Q: What does LAK on r2SCAN geometries give for an O atom (bonded to 2 Ga and 1 Zn; 2.87 Å from the defect) at an O vacancy holding one H (charge -1; as H on metal; the missing O was bonded to 2 In and 2 Zn; nearest metals In at 1.7 Å, Zn at 1.8 Å, In at 2.1 Å, Zn at 2.3 Å and Ga at 3.4 Å) in amorphous InGaZnO4 with a low mass density of 5.24 g cm⁻³ (remark: such values missed their lab check; a learned potential made the glass; it may ionize in a larger cell; metals trap two of the electrons, and in HSE06 such forms are almost never as stable as charge +1)?
A: The ¹⁷O QCC (C_Q) is 4.67 MHz.

Q: What does HSE06 ΔSCF on r2SCAN geometries give for a Zn atom (neighbours O at 1.99, 2.00, 2.04 and 2.06 Å; nearest metal Zn at 3.05 Å; 3.54 Å from the defect) at interstitial H (charge +1; as a hydroxyl; nearest metals Zn at 2.5 Å, In at 2.6 Å, Ga at 2.6 Å, In at 3.3 Å and Ga at 3.4 Å) in amorphous oxide with a metal composition of In:Ga:Zn = 4:2:3 (remark: not checked against measurements; a learned potential made the glass; includes a lasting rearrangement of the glass; without the cell's charged background, about 0.2 eV higher per unit of positive charge)?
A: The ΔEB(Zn 2p) with respect to the pristine-film Zn average is 0.25 eV.

Task: estimate the optB88-vdW//rev-vdW-DF2 result for the reaction NH3* + I* → NH2* + HI* on Si-terminated ZrSi2(021) (axes c < a < b) (remark: not checked against measurements).
Answer: reaction energy with each species adsorbed separately 0.87 eV

Q: What does scalar-relativistic CCSD(T) give for an isolated neutral Be–Ta atom pair (lowest electronic state found, classical scattering by the repulsive part of the potential, by centre-of-mass energy) (remark: not checked against measurements)?
A: The MTCS at 100 eV is 2.35 Å², the MTCS at 300 eV is 1.32 Å², the MTCS at 1000 eV is 0.615 Å² and the MTCS at 3000 eV is 0.271 Å².